Simulation summary

DD-PBE0 gives V_O defect in amorphous In-La oxide, In/La = 5/1 (site average) (remark: a learned potential made the glass; not checked against measurements; only 4 of 12 sites gave a value; in r2SCAN it would probably ionise first at most sites; a larger cell would probably lower r2SCAN's barrier at most sites) a lowest single-hop barrier (charge 0, the vacancy moves) of 1.67 eV.
r2SCAN gives interstitial Cl in amorphous In-Ga-Zn-O with an In:Ga:Zn atomic ratio of 2:1:1 (site average) (remark: a learned potential made the glass; not checked against measurements; a lower hop is often missed; one hop doesn't show how mobile it is; the sites that gave a value needn't be typical) a lowest single-hop barrier (charge -1, Cl moves to another place) of 1.59 eV.
r2SCAN gives fluorine substituting for oxygen in amorphous indium gallium zinc oxide (In:Ga:Zn = 5:1:3) (site average) (remark: a learned potential made the glass; not checked against measurements; a lower hop is often missed; one hop doesn't show how mobile it is) a lowest single-hop barrier (charge +1, F moves to another place) of 1.41 eV.
DD-PBE0 predicts that O_i in a melt-quenched a-InGaZnO4 model, dT/dt = -270 K/ps during the quench (site average) (remark: a learned potential made the glass; not checked against measurements; it may sooner change its charge at most sites; a lower hop is often missed) has a lowest single-hop barrier (charge 0, the O-O bond passes to another pair of O) of 1.51 eV.
HSE06 gives V_O defect in amorphous In-Ga oxide, In/Ga = 1/5 (site average) (remark: a learned potential made the glass; not checked against measurements) a lowest single-hop barrier (charge +2, the vacancy moves) of 0.78 eV.
DD-PBE0 gives amorphous indium antimony oxide (In:Sb = 5:1 in atomic ratio) with interstitial hydrogen (site average) (remark: a learned potential made the glass; not checked against measurements) a lowest single-hop barrier (charge +1, the proton moves to another O) of 0.69 eV.
DD-PBE0 gives V_O defect in amorphous In-Sn oxide, In/Sn = 1/1 (site average) (remark: a learned potential made the glass; not checked against measurements) a lowest single-hop barrier (charge +2, the vacancy moves) of 0.64 eV.
HSE06 (relaxed in HSE06) predicts that vacant O site in amorphous In–W–Zn oxide (In:W:Zn = 3:1:2) (site average) (remark: a learned potential made the glass; not checked against measurements) has a lowest single-hop barrier (charge +2, the vacancy moves) of 0.66 eV.
HSE06 (relaxed in HSE06) predicts that an interstitial O2 molecule in amorphous In-Ga-Zn oxide (In:Ga:Zn = 1:4:1) (mean over sites beside voids) (remark: a learned potential made the glass; not checked against measurements; it may sooner change its charge at most sites; a lower hop is often missed; one hop doesn't show how mobile it is) has a lowest single-hop barrier (charge 0, O2 moves to another place) of 2.24 eV.
DD-PBE0 predicts that a substitutional fluorine impurity (F_O) in an amorphous oxide of In and Zn in the atomic ratio 1:2 (site average) (remark: a learned potential made the glass; not checked against measurements; a lower hop is often missed; one hop doesn't show how mobile it is) has a lowest single-hop barrier (charge +1, F moves to another place) of 1.19 eV.
HISS predicts that a substitutional chlorine impurity (Cl_O) in an amorphous oxide of In and Zn in the atomic ratio 1:1 (site average) (remark: a learned potential made the glass; not checked against measurements; a lower hop is often missed; one hop doesn't show how mobile it is) has a lowest single-hop barrier (charge +1, Cl moves to another place) of 2.21 eV.